Computed values

cubic Laves phase Al2La (#227), r²SCAN geometry
functional: HSE
ρ₀λ figure of merit in the constant-mean-free-path approximation: 16.0 ×10⁻¹⁶ Ω m²